DFT results

Q: What does r2SCAN+D3(BJ)-ATM give for CsCd4As3 (R-3m) (remark: doubtful: it includes the strain energy of another functional's geometry)?
A: The E$_f$ is -0.34 eV/atom.

Task: estimate the MACE-MPA-0 (machine-learned potential) result for ZrGeSi2O8 (Cmm2).
Answer: E$_f$ -2.58 eV/atom

Task: estimate the DFT (PBE) result for titanium monoselenide (TiSe) (Pm$\bar{3}$m, no. 221).
Answer: E$_f$ -0.90 eV/atom
Experimentally, TiSe (phase not stated) has a formation enthalpy of -222 kJ/mol (298.15 K, provisional value, uncertainty 42 kJ/mol, phase homogeneity range uncertain, calorimetry).

Task: estimate the DFT (PBEsol) result for MoWTa2P4 (P3m1, no. 156).
Answer: E$_f$ -0.80 eV/atom

Task: estimate the DFT-LDA result for In3GaS4 (I-42m).
Answer: E$_f$ -0.55 eV/atom

Q: What does SevenNet-0 (machine-learned potential) give for LiHF2 (R-3m)?
A: The E$_f$ is -2.30 eV/atom.
As measured, it has a formation enthalpy of -945.3 kJ/mol (298 K).

Task: estimate the DFT (r2SCAN) result for Sn3Si5 (P-43m) (remark: doubtful: it includes the strain energy of another functional's geometry).
Answer: E$_f$ 0.14 eV/atom

Task: estimate the SCAN result for Zr$_2$VCN$_2$ (P$\bar{3}$m1, no. 164) (remark: doubtful: it includes the strain energy of another functional's geometry).
Answer: E$_f$ -1.34 eV/atom

Task: estimate the MACE-MPA-0 (machine-learned potential) result for Si$_2$CN$_4$ (Aea2, no. 41).
Answer: E$_f$ -0.73 eV/atom

Task: estimate the rev-vdW-DF2 result for Ag$_5$Cu$_2$In$_5$ (P3m1, no. 156).
Answer: E$_f$ 0.11 eV/atom

Q: What does PET-OMAD-S (machine-learned potential) give for AlBN2 (Amm2) (remark: doubtful: it includes the strain energy of another functional's geometry)?
A: The E$_f$ is -0.89 eV/atom.

Q: What does DFT (r2SCAN) give for potassium hexachlorostannate (K$_2$SnCl$_6$) (P2$_1$/c, no. 14)?
A: The E$_f$ is -1.71 eV/atom.
When K2SnCl6 (cubic, Fm-3m) is measured, the formation enthalpy is -1482 kJ/mol.

Task: estimate the DFT (PBE) result for ZrGe$_3$O$_8$ (P2/m, no. 10).
Answer: E$_f$ -1.92 eV/atom

Q: What does DFT (PBE) give for PdLi2I6 (I4/mmm, no. 139)?
A: The E$_f$ is -0.52 eV/atom.

Q: What does LAK give for Ti$_4$Co$_7$Si$_6$ (Im$\bar{3}$m, no. 229) (remark: doubtful: it includes the strain energy of another functional's geometry)?
A: The E$_f$ is -0.48 eV/atom.

Q: What does DFT (PBEsol) give for FeRu (P4/mmm, no. 123) (remark: doubtful)?
A: The E$_f$ is 0.14 eV/atom.